formula; symmetry; system; method; remark; result
antifluorite Mg2Ge; Fm-3m; (111) surface, 7.4 Å film; PBEsol+D3(BJ); -; surface formation energy 1.0 J/m2
ordered InP0.5As0.25Sb0.25; R3m; Sn incorporated on the In sublattice (next to 3 P and 1 Sb), doped with 25% tin; DFT-PBE; -; "a-axis lattice constant 4.463 Å; unit-cell parameter c 42.33 Å; ⟨dNN⟩ (dopant site, 4-fold coordination) 2.717 Å; atomic volume change ΔΩ/Ω0 2.676 %"
Si3C; P3m1; O substituting for C, 1 in 9; DFT-PBE; -; near-Fermi-level density of states (DOS, window half-width ≈ 0.4 eV) 0.185 states/eV per atom
Ni2SiO4; Fd-3m; Sb substituting for Si, 1 in 4; DFT (r2SCAN); -; "calculated largest spacing between adjacent energy levels near the Fermi level 0.376 eV; calculated highest occupied to lowest unoccupied eigenvalue gap 0.000 eV"
InSr2PO6(110) slab; Fm-3m; film thickness 5.4 Å; HSE06@PBE; -; ionization potential 5.8 eV
ordered Si0.5Ge0.5(010) slab; Imm2; 6.5 Å thick hydrogen-passivated film; RPBE; -; calculated Eg^dir 1.153 eV
ordered Ge1.5Si1.5N4; R3; neutral Si vacancy, 28-atom host supercell; SCAN; -; "net spin magnetisation per cell 4 μB; max. atomic spin moment ms 0.565 μB"
ScSbSe2Te; R3m; sheet, 2 layers; DFT (r2SCAN); doubtful; electron work function 5.9 eV